c-boron nitride, nickel substitutional on boron, charge +1, spin 1, about Cs symmetry, nucleus: Ni with 4 N at 1.77 Å, part of the defect and with the most spin by DD-PBE0 on HSE06 geometries (remark: transition-metal guests' couplings missed their lab check; much of the isotropic part may be the PAW potential's error; the orbital term is left out, and may be large) -> A_iso(⁶¹Ni) 48.0 MHz
corundum (aluminum(III) oxide), nickel at an interstitial site, charge +3, spin 1/2, about Ci symmetry, nucleus: Ni with 6 O at 1.85 to 1.98 Å and 2 Al at 2.27 to 2.28 Å, part of the defect and with the most spin by HSE06 (remark: transition-metal guests' couplings missed their lab check; much of the isotropic part may be the PAW potential's error; the orbital term is left out, and may be large) -> A_iso(⁶¹Ni) 59.2 MHz